Calculated properties

ωB97M-V/SMD//B3LYP-D4 run on OH⁻-mediated Al–N bond scission in the AlN model cluster AlF2(H2O)-NHAl(OH)2(H2O) in water, 3 further explicit waters, etchant at 1 mol/L, hydrolysis (remark: this method missed its lab check; the metal has fewer neighbors than in many solids, so may react far more easily than its film; the metal may hold too few waters; ωB97M-V's barriers on metals are below measured ones; forms with a further bridge, which can be much lower, were left out) finished: ΔG‡(25 °C, largest rise from reactants or any earlier minimum) = 39.6 kJ mol⁻¹, log10 of the Eyring rate constant per bond (s⁻¹) at 25 °C and 1 M etchant = 5.9
r²SCAN with HSE06 band edges run on ordered Ga0.25Al0.75P (space group P-43m, #215), As_P, an ordered alloy, with the pure elements as reservoirs (remark: not checked against measurements) finished: energy of defect formation with the Fermi level at the gap centre = 0.26 eV, preferred defect charge q with the electron chemical potential at mid-gap = 0.00 e
r²SCAN run on amorphous oxide with a metal composition of In:Ga:Zn = 2:3:1, O atom (bonded to 2 In and 1 Ga; 3.32 Å from the defect) at an O vacancy (charge 0; the missing O was bonded to 1 In, 1 Ga and 2 Zn; nearest metals Ga at 1.3 Å, Zn at 1.8 Å, Zn at 1.9 Å, In at 2.4 Å and In at 3.3 Å) (remark: not checked against measurements; a learned potential made the glass; with the core hole its sign may differ) finished: initial-state oxygen 1s core-electron binding energy minus its mean value in the film without defects = -0.06 eV, initial-state oxygen 1s core-electron binding energy minus that of the same atom without the defect = 0.09 eV
RPBE//rev-vdW-DF2 run on *HfF3 → *HfF2 + *F on the Hf/N-terminated HfN(100) facet finished: forward barrier Ea,fwd, referenced to the adsorbed reactant = 1.20 eV
r²SCAN ΔSCF on HSE06 geometries run on amorphous Al2O3/amorphous InGaZn4O7 heterostructure, O atom (bonded to 2 Al at 1.75 to 1.84 Å and 1 In at 2.23 Å; 1.3 Å into the amorphous Al2O3 from the interface) in a stack (remark: atoms' shifts narrowly missed their lab check; one small model of the interface) finished: O 1s XPS peak shift towards higher binding energy from the average position inside the amorphous Al2O3 = -0.34 eV
ωB97M-V/SMD//B3LYP-D4 run on the aqueous cleavage of the Si-N bond of Si(NH2)2-NH in the ring Si(NH2)2NH(SiH2NH)3 (a cluster model of silicon nitride) by H3PO4, 3 further explicit waters, etchant at 1 mol/L, associative path (remark: this method missed its lab check) finished: electronic energy of the product complex relative to the isolated reactants = -182.7 kJ mol⁻¹
binary-encounter-Bethe (BEB) theory on G0W0 levels//ωB97X-D3(BJ) run on gaseous SiEt3Cl, name: chlorotriethylsilane (remark: not checked against measurements) finished: electron-impact total ionization cross section (TICS) at 100 eV = 24.0 Å², electron-impact total ionization cross section (TICS) at 200 eV = 18.6 Å², electron-impact total ionization cross section (TICS) at 500 eV = 10.7 Å², electron-impact total ionization cross section (TICS) at 1000 eV = 6.41 Å²
PW6B95-D3(BJ)//ωB97X-D3(BJ) run on gas-phase abstraction Ir(acac)(cod) + CH3 → Ir(CH3C(O)CHC(CH2)O)(cod) + CH4, acac: acetylacetonate, cod: 1,5-cyclooctadiene (remark: the same calculation in ωB97M-V missed its lab check on transition metals' reaction enthalpies) finished: enthalpy of reaction at 298 K = -53.3 kJ mol⁻¹
LDA run on antipolar orthorhombic (Pbca) HfO2 with Mg on 6.25% of the cation sites and compensating vacancies on 3.12% of the O sites, clamped to the polar phase's (001) plane at -2% biaxial strain, in its own lowest orientation, one quasi-random Hf30Mg2O62 cell (remark: not checked against measurements) finished: shortest cell edge in the pseudocubic setting = 4.882 Å, intermediate-length cell edge in the pseudocubic setting = 5.052 Å, pseudocubic long-axis length = 5.167 Å
HSE06 run on ZB gallium(III) arsenide, nearest-neighbor H_i–Se_As pair, charge +1, spin 1/2, about C3v symmetry, nucleus: Ga with 4 As at 2.44 to 2.45 Å, 6.82 Å from the atom with the most spin, mean of 3 alike (remark: this charge is never the stable one; the isotropic part lacks core polarization) finished: gallium-69 contact hyperfine constant = 33.6 MHz, Ga-69 dipolar hyperfine constant A_dip (A∥ = A_iso + 2A_dip) = 3.05 MHz
r²SCAN ΔSCF on r²SCAN+rVV10 geometries run on hydroxylated rutile SnO2(110) with terminal OH groups at 4.7 per nm² and bridging OH groups at 4.7 per nm², O atom (in HO2; bonded to O, and to Sn of the surface; accepting an H bond from O) of the adsorbed product of the step OH* + H2O2 → OOH* + H2O, coverage 0.78 per nm² (remark: its lab check passed, but had no case like this; the product may have lower forms) finished: O 1s binding energy (referenced to the vacuum level of the adsorbate-free surface, calibrated to one measured line) = 537.32 eV, ΔBE(O 1s) vs. the substrate peak = 1.32 eV, initial-state component of the O 1s binding energy shift with respect to the substrate line = 0.54 eV, ΔBE_final(O 1s) vs. substrate peak = 0.78 eV
LAK on r²SCAN geometries run on amorphous oxide with a metal composition of In:Ga:Zn = 3:2:1, In atom (bonded to 5 O; 2.73 Å from the defect) at interstitial H (charge +1; as a hydroxyl; nearest metals Ga at 2.5 Å, In at 2.6 Å, In at 2.7 Å, In at 2.8 Å and In at 2.8 Å) (remark: such values missed their lab check, which had only other elements; a learned potential made the glass; the sign means little, as η is near 1) finished: indium-115 quadrupolar coupling C_Q = 212 MHz
PW6B95-D3(BJ)//ωB97X-D3(BJ) run on gas-phase ligand-exchange reaction WO(CH3)3F + Al(CH3)3 → WO(CH3)4 + Al(CH3)2F (remark: not checked against measurements) finished: enthalpy of reaction at 298 K = 1.2 kJ mol⁻¹
HISS run on β-Si3N4 (space group P63/m), P on Si's site next to P on Si's site, net spin 0 μB at charge +2 and 1 μB at charge +1 (remark: one charge is never the lowest (negative U); the pair isn't bound at some charges; such values missed their lab check) finished: ΔE_rel at q = +2, initial geometry q = +1 = 2.34 eV, Huang–Rhys factor in charge state +2, starting from the geometry of charge state +1 = 33, effective vibrational energy ħΩ of the charge +2 state along the +2/+1 configuration coordinate = 68 meV, ΔE_rel at q = +1, initial geometry q = +2 = 1.31 eV, Huang–Rhys factor in charge state +1, starting from the geometry of charge state +2 = 24, effective vibrational energy ħΩ of the charge +1 state along the +2/+1 configuration coordinate = 50 meV
r²SCAN ΔSCF on r²SCAN+rVV10 geometries run on fluorinated (001)-oriented m-HfO2 slab with 7.6 bridge-bonded F atoms per nm², surface Hf atom (bonded to 4 O and 2 F, and to O of the adsorbate; 1.1 Å below the adsorbate-free surface's top heavy atom) beside intact adsorbed O3, coverage 0.95 per nm² (remark: its lab check passed, but had no case like this; one of several forms of this termination; the surface is metastable, as it has a lower form; its calibration, in a metal, may not carry over; less sure for a transition metal in a compound) finished: Hf 4f7/2 binding energy (referenced to the vacuum level of the adsorbate-free surface, calibrated to one measured line) = 22.73 eV
B3LYP-D4/C-PCM with no outer waters run on [Y(HSO4)(H2O)8]²⁺ complex in water, tricapped trigonal prismatic, singlet, ligand bound by 1 sulfuryl O, protonated at sulfuryl O; ligand, in any protonation state: sulfate finished: highest harmonic vibrational frequency = 3838 cm^-1
transition-state theory with Eckart tunneling on ωB97M-V//ωB97X-D3(BJ) run on gas-phase formation of WO2F2 and HCl from WO2ClF and HF by protonolysis (remark: this method missed its lab check on rates) finished: log10 of the ratio of reaction rate to collision rate at 100 °C in the high-pressure limit = -8.8, log10 of the ratio of reaction rate to collision rate at 200 °C in the high-pressure limit = -7.9, log10 of the ratio of reaction rate to collision rate at 300 °C in the high-pressure limit = -7.3, log10 of the ratio of reaction rate to collision rate at 400 °C in the high-pressure limit = -6.9
r²SCAN on HSE06 geometries run on monoclinic zirconium oxide, vanadium substitutional on Zr, charge 0, spin 1/2, about C1 symmetry finished: net spin magnetization summed over all O sites = -0.02 electrons, net spin magnetization summed over all V sites = 1.00 electrons, net spin magnetization summed over all Zr sites = 0.02 electrons
r²SCAN+rVV10 run on Ta(NtBu)(NEt2)3 adsorbed on bare β-Ga2O3(010), coverage 0.49 per nm², intact (remark: the surface is metastable, as it has a lower form) finished: shortest bond length between an Ta atom of the adsorbate and an O atom of the surface = 2.27 Å, shortest bond length between an N atom of the adsorbate and an Ga atom of the surface = 2.02 Å, largest Δd(Ta-N) on adsorption = 0.202 Å, largest Δd(C-N) on adsorption = 0.057 Å, largest Δd(C-H) on adsorption = 0.013 Å
HSE06 on r²SCAN geometries run on a-In-Ga-O (cation ratio In:Ga = 1:1), O atom (bonded to 3 Ga; 3.37 Å from the defect) at an O vacancy (charge +2; the missing O was bonded to 1 In and 2 Ga; nearest metals In at 2.4 Å, Ga at 2.9 Å, In at 3.3 Å, Ga at 3.4 Å and Ga at 3.5 Å) (remark: such values missed their lab check; a learned potential made the glass; includes a lasting rearrangement of the glass) finished: ¹⁷O quadrupolar coupling constant C_Q = 5.56 MHz
harmonic transition-state theory on r²SCAN+rVV10//rev-vdW-DF2 run on reaction RhCl(CO)2* → RhCl(CO)* + CO* on the Al/Rh termination of RhAl(110) precovered by Cl at 5.9 per nm², 1.01 nm² cell (remark: the same calculation in rev-vdW-DF2 missed its lab check on clean surfaces' barriers; an adsorbed state may be short-lived; may be too fast, as any rise to the separated fragments isn't counted) finished: lg(k_fwd/s⁻¹) at 200 °C = 5.1, lg(k_fwd/s⁻¹) at 300 °C = 6.3, lg(k_fwd/s⁻¹) at 400 °C = 7.2
r²SCAN ΔSCF on HSE06 geometries run on amorphous HfO2/amorphous InGaZnO4 heterostructure, Hf atom (bonded to 6 O at 2.01 to 2.16 Å; 4.0 Å from the defect's centre; 4.3 Å into the amorphous HfO2 from the interface) at interstitial O (charge -2; 5.8 Å into the amorphous HfO2 from the interface) in a stack (remark: atoms' shifts narrowly missed their lab check; one small model of the interface; includes a wider rearrangement of the stack; atoms move off their sites; the frozen core made Hf's shifts 21% too large in test molecules) finished: Hf 4f BE shift (reference: mean peak position inside the amorphous HfO2, defect absent) = -0.35 eV
transition-state theory on RPBE-D3(0) on r²SCAN+rVV10 geometries run on atomic boron (one atom) on freestanding 1L 1H-WS2 with one vacancy in the top S sublayer (remark: not checked against measurements; bonds of the sheet break open; only between two bound sites, not for getting free; rough, by a factor of ten or more; no tunnelling) finished: decadic log of the permeation rate constant (s⁻¹) from the landing site, approach from above, 25 °C = -37.2, decadic log of the permeation rate constant (s⁻¹) from the landing site, approach from above, 400 °C = -9.2
HSE06-D3(BJ) on r²SCAN+rVV10 geometries run on bilayer of GaSe-type Ga2SSe (S-Ga-Ga-Se from the bottom) on H-MoTe2 in AbA CaaC stacking, sites lettered from the bottom, anions in capitals, strained to a common lattice (remark: not checked against measurements; sensitive to the layer spacing, which this method didn't relax) finished: energy relative to AbA BccB stacking = 16.08 meV per unit cell
r²SCAN run on amorphous oxide with a metal composition of In:Ga:Zn = 2:1:3, Ga atom (bonded to 4 O; 3.75 Å from the defect) at interstitial H (charge -1; as a hydroxyl; nearest metals In at 2.3 Å, In at 2.5 Å, Zn at 2.5 Å, Zn at 2.6 Å and Zn at 2.7 Å) (remark: such values missed their lab check; a learned potential made the glass; metals trap two of the electrons, and in HSE06 such forms are almost never as stable as charge +1) finished: gallium-71 quadrupolar coupling C_Q = 12.8 MHz, asymmetry parameter η of the electric field gradient tensor = 0.26
r²SCAN on r²SCAN+rVV10 geometries run on hydroxylated h-La2O3(0001) with 10.0 OH nm⁻², adsorbed product of the step O-H* + Ta(NtBu)(NEt2)3 → O-Ta(NtBu)(NEt2)2* + HNEt2, coverage 0.83 per nm² (remark: one of several forms of this termination; the surface is metastable, as it has a lower form; the product may have lower forms) finished: vacuum level (VL) shift due to the adsorbate, referenced to the adsorbate-free surface = 0.61 eV
transition-state theory with Eckart tunneling on ωB97M-V//ωB97X-D3(BJ) run on the gas-phase oxidative addition Ir(Me-amd)(CO)2 + Si2H6 → Ir(Me-amd)(SiH3)2(CO)2, Me-amd: N,N'-dimethylacetamidinate (remark: this method missed its lab check on rates; may be far slower at low pressure) finished: log10 of the high-pressure-limit rate constant (cm³ molecule⁻¹ s⁻¹) at 100 °C = -21.1, log10 of the high-pressure-limit rate constant (cm³ molecule⁻¹ s⁻¹) at 200 °C = -19.9, log10 of the high-pressure-limit rate constant (cm³ molecule⁻¹ s⁻¹) at 300 °C = -19.0, log10 of the high-pressure-limit rate constant (cm³ molecule⁻¹ s⁻¹) at 400 °C = -18.4
r²SCAN run on a-In-Zn-O (cation ratio In:Zn = 5:1), H atom (neighbours In at 1.82 Å (which has 4 O), In at 1.97 Å (5 O); nearest O at 2.50 and 2.70 Å) at an O vacancy holding one H (charge -1; as H on metal; the missing O was bonded to 4 In; nearest metals In at 2.0 Å, In at 2.2 Å, In at 2.3 Å, In at 2.4 Å and Zn at 3.3 Å) (remark: such values missed their lab check, which had only other elements; a learned potential made the glass; it may ionize in a larger cell; metals trap two of the electrons, and in HSE06 such forms are almost never as stable as charge +1) finished: ²H NMR quadrupolar coupling parameter C_Q = 0.060 MHz, asymmetry parameter η of the electric field gradient tensor = 0.16
GGA-PBEsol run on adsorbed iron cluster of 5 atoms on clean RuO2(110) (remark: the slab's magnetism may be an artefact; the same calculation in r2SCAN+rVV10 missed its lab check; reactions weren't searched for, so a lower one may exist) finished: energy of a surface-bond-breaking form relative to the ground-state intact form = -0.20 eV
binary-encounter-Bethe (BEB) theory on G0W0 levels//ωB97X-D3(BJ) run on gaseous RhF, name: rhodium monofluoride (remark: not checked against measurements) finished: electron-impact ionization rate constant (Maxwellian EEDF, Te = 2 eV) = 3.6e-16 m³/s, electron-impact ionization rate constant (Maxwellian EEDF, Te = 3 eV) = 2.5e-15 m³/s, electron-impact ionization rate constant (Maxwellian EEDF, Te = 5 eV) = 1.4e-14 m³/s, electron-impact ionization rate constant (Maxwellian EEDF, Te = 10 eV) = 6.3e-14 m³/s
r²SCAN+rVV10 run on freestanding (001)-oriented HfO2 thin film 6 cation layers thick, cut from the ferroelectric orthorhombic Pca2_1 phase, polar axis c, 1×2 cell, with 2 × (OH⁻ added on the positive face and H⁺ added on the negative face), doped with 2 Al for Hf and 1 O vacancy per 52 Å² cell, dopants in the outermost cation layer at the polarization's positive face (remark: not checked against measurements; includes a lasting rearrangement of the host) finished: mean change on doping in the bond vectors of cation layer 1, counted from the polarization's positive face = 0.62 Å, mean change on doping in the bond vectors of cation layer 2, counted from the polarization's positive face = 0.16 Å, mean change on doping in the bond vectors of cation layer 3, counted from the polarization's positive face = 0.06 Å, mean change on doping in the bond vectors of cation layer 4, counted from the polarization's positive face = 0.02 Å, mean change on doping in the bond vectors of cation layer 5, counted from the polarization's positive face = 0.01 Å, mean change on doping in the bond vectors of cation layer 6, counted from the polarization's positive face = 0.00 Å
GGA-PBEsol run on a single Co adatom on α-cristobalite SiO2(101) with 2.4 OSiMe3 and 2.4 OH per nm², unreacted with the surface (remark: the same calculation in r2SCAN+rVV10 missed its lab check; may include a change of the surface itself; an atom lies within the surface) finished: −E_ads, relative to the free atom (positive for stable adsorption) = 0.70 eV